Computed values

CdZnSn2O6 (R3) was studied in PBE+D3, where its enthalpy of formation equals -1.4 eV/atom. Within PBE+U, SrCrNiO4 (Pmmn) is found to have an enthalpy of formation of -2.2 eV/atom. LiAgAsCl (Pmmn, #59) was studied in PBEsol, where its enthalpy of formation equals -0.7 eV/atom. Within MACE-MPA-0 (machine-learned potential), Hg2BiBr (R-3m, #166) is found to have an enthalpy of formation of -0.1 eV/atom. Sr2ZrTiO6 (Pmm2) was studied in SevenNet-0 (machine-learned potential), where its enthalpy of formation equals -3.2 eV/atom. Within PBEsol+D3(BJ), ZnSn3 (P63/mmc) (remark: doubtful: it includes the strain energy of another functional's geometry) is found to have an enthalpy of formation of 0.1 eV/atom. Within SevenNet-l3i5 (machine-learned potential), AlIn5N6 (P31m, #157) is found to have an enthalpy of formation of -0.2 eV/atom. HfRuN2 (P-3m1) was studied in AM05 (remark: doubtful: it includes the strain energy of another functional's geometry), where its enthalpy of formation equals -0.4 eV/atom. In4Ga2P3As3 (Cm, #8) was studied in PBEsol (remark: doubtful: it includes the strain energy of another functional's geometry), where its enthalpy of formation equals -0.2 eV/atom. Within r2SCAN+SOC, Nb3AlC2 (P63/mmc) is found to have an enthalpy of formation of -0.7 eV/atom. Ba2TaOsO6 (P4/mmm, #123) was studied in PBEsol, where its enthalpy of formation equals -2.5 eV/atom. AlVSe4 (I-4, #82) was studied in PET-OMat-S (machine-learned potential), where its enthalpy of formation equals -0.6 eV/atom.